First-principles data

When the point defect V_Bi^{0} in rhombohedral MgBi2Te4 [R-3m] (28-atom supercell) is calculated with rVV10 (remark: doubtful: the moment doesn't fit the electron count, so bands are partly filled on this k-mesh), the total spin moment per cell is 1.231 μ_B and the maximum local spin moment is 0.203 μ_B.
When the point defect Br_Mg in orthorhombic dimagnesium tricarbide [Pnnm] (1/16 substitution) is calculated with DFT (PBEsol) (remark: doubtful: the moment doesn't fit the electron count, so bands are partly filled on this k-mesh), the total spin moment per cell is 0.778 μ_B and the maximum local spin moment is 0.053 μ_B.
When the point defect V_S^{0} in rhombohedral GdTlS2 [R-3m] (28-atom supercell) is calculated with DFT (PBEsol), the total spin moment per cell is 49 μ_B and the maximum local spin moment is 6.908 μ_B.
When a vanadium substitutional on tin in tetragonal distrontium stannate [P42/ncm] (1/4 substitution) is calculated with DFT (PBEsol), the total spin moment per cell is 1 μ_B and the maximum local spin moment is 0.800 μ_B.